formula & symmetry & case & expt. & functional & remark & result \\
\hline
Sc2NbB6 & P6/mmm & neutral Nb-on-Sc antisite, 27-atom cell, from the pure elements & - & TPSS & doubtful: it includes the strain energy of another functional's geometry & defect formation energy -0.06 eV \\
Pb2SnSe2Te & P3m1 & neutral Sn-on-Pb antisite (next to 3 Se and 3 Te), 24-atom cell & - & HSE06 & - & mean outward shift of the defect site's first shell of neighbours -0.061 Å \\
4H-SnS2 & P63mc & Ag substituting for Sn, 1 in 8 & - & vdW-DF-cx & - & substitution energy 2.53 eV \\
LaPd7 & Fm-3m & neutral La vacancy, 32-atom cell, Pd-rich & - & HSE06 & doubtful: it includes the strain energy of another functional's geometry & defect formation energy 1.16 eV \\
CaLa2Se4 & P2/m & neutral Se vacancy (5-fold site), 28-atom cell, from the pure elements & - & MACE-MPA-0+D3(BJ) (machine-learned potential) & - & defect formation energy 4.24 eV \\
Hf₅Ti₂C₇ & P1̄, No. 2 & point defect P_{C} (site 2 of 4), 1 in 14 & - & MACE-MPA-0 (machine-learned potential) & - & substitution energy 1.03 eV \\
TaNb₃W₅ & Imm2, No. 44 & - & - & PBEsol & - & density of states within about 0.4 eV of the Fermi level 0.622 states/eV per atom; energy of mixing from Nb4W5 and Ta4W5 in the I4/mmm structure -0.338 meV/atom \\
Pt₂PdIn₄ & R3̄m, No. 166 & (101̄1)-oriented surface, 10.8 Å film & - & LDA & doubtful: it includes the strain energy of another functional's geometry & surface energy 1.01 J/m2 \\
chalcopyrite AgGaS2 & I-42d & (110) surface, 16.0 Å film & bulk AgGaS2 (chalcopyrite, I-42d): band gap = 2.73 eV (300 K) & HSE06@PBE & - & theoretical band gap 2.59 eV \\
B11 TiAg & P4/nmm, No. 129 & (101)-oriented surface, 8.1 Å film & - & LDA & doubtful & density of states within about 0.2 eV of the Fermi level 0.928 states/eV per atom \\
Sr₂ZnTeO₆ & C2/m, No. 12 & point defect N_{O} (5-fold site), 1 in 24 & - & r2SCAN & - & lattice constant a 9.715 Å; lattice constant b 5.617 Å; lattice constant c 5.693 Å; mean distance from the doped site to its 2 nearest neighbours 2.010 Å; change in volume per atom 0.571 % \\
Sc₂Ag₂C & R3̄m, No. 166 & - & - & PBEsol & - & elastic constant C33 162.1 GPa; elastic constant C44 42.63 GPa; Poisson's ratio (Hill average) 0.322; longitudinal speed of sound in a polycrystal 4.827 km/s; transverse speed of sound in a polycrystal 2.472 km/s; elastic Debye temperature 322.3 K \\
HfTaTi₂Se₈ & C2/m, No. 12 & free-standing 2D crystal, 1 layer & - & HSE06+D3(BJ) & - & density of states within about 0.2 eV of the Fermi level 0.200 states/eV per atom \\
Y₃Ag₂In & P4/mmm, No. 123 & (110)-oriented surface, 10.2 Å film & - & r2SCAN & - & mean distance to the nearest neighbour 3.049 Å; distance between the film's outermost nuclei 8.033 Å; shortest distance between two atoms 2.961 Å \\
SnPt₂O₆ & - & neutral point defect V_{O} (next to 1 Pt and 2 Sn) in a sheet, 27-atom cell, from the pure elements & - & HSE06 & - & defect formation energy 3.33 eV \\
HfRhAl & Pnma, No. 62 & (100)-oriented surface, 12.6 Å film & - & vdW-DF3-opt1 & - & density of states within about 0.2 eV of the Fermi level 0.561 states/eV per atom \\
In3N2P & Cc & neutral N-on-P antisite, 36-atom cell & - & LDA & - & theoretical gap between filled and empty levels 0.000 eV \\
copper indium telluride & I4̄2d, No. 122 & point defect Mn_{In}, 25% Mn & - & r2SCAN & doubtful: the moment doesn't fit the electron count, so bands are partly filled on this k-mesh & net spin moment of the cell 4.108 μB; largest spin moment on one atom 4.389 μB \\
Y₂Cr₂C₃ & C2/m, No. 12 & (010)-oriented surface, 5.0 Å film & - & PBEsol & - & work function 3.87 eV \\
RhPdAs & P6̄2m, No. 189 & (101̄0)-oriented surface, 11.1 Å film & - & mBEEF & - & work function 4.71 eV \\
TaNbCl₆Br₂ & C2, No. 5 & - & - & r2SCAN+D3(BJ) & - & shear modulus (Hill average) 9.49 GPa; Young's modulus (Hill average) 24.29 GPa; energy of mixing from NbCl3Br and TaCl3Br in the C2/m structure -2.825 meV/atom; Poisson's ratio (Hill average) 0.280 \\
CrCl₂I & Cmcm, No. 63 & - & - & r2SCAN+rVV10 & not the ground state & density 3.657 g/cm³; mean distance to the nearest neighbour 2.446 Å; lattice constant a 10.89 Å; lattice constant b 6.791 Å; lattice constant c 6.132 Å; mean distance from Cr to its 4 nearest neighbours 2.353 Å \\
FeIr4ZnGa2 & P4/mmm & neutral Ir-on-Ga antisite (site 1 of 2), 32-atom cell & - & PBEsol+DMFT & - & largest lasting moment of a d shell in the paramagnet 2.925 μB; largest instantaneous moment of a d shell 3.075 μB \\
cubic titanium disulfide & Fd3̄m, No. 227 & point defect Lu_{Ti}, 1 in 16 & - & HSE06 & doubtful: it includes the strain energy of another functional's geometry & substitution energy -0.08 eV \\